Ge8Si5Zr3 [Pmm2]
functional: PET-MAD-S 1.6 (machine-learned potential)
E_form: 0.2 eV/atom

Al2NP [R3m]
functional: PET-MAD-S 1.6 (machine-learned potential)
remark: without LO-TO splitting
highest optical phonon frequency at Γ: 676 cm-1